First-principles data

Compound & Case & Method & d(W–C) of the breaking bond [Å] & W–C Mayer BO (bond being broken) & d(H–Cl) of the breaking bond [Å] & H–Cl Mayer BO (bond being broken) & Incipient W–Cl bond distance [Å] & Mayer bond order of the forming W-Cl bond \\
\hline
gas-phase protonolysis TS for W(CH$_{3}$)$_{5}$Cl + HCl → W(CH$_{3}$)$_{4}$Cl$_{2}$ + CH$_{4}$ & singlet path & ωB97X-D3(BJ) & 2.30 & 0.83 & 1.40 & 0.67 & 2.80 & 0.44 \\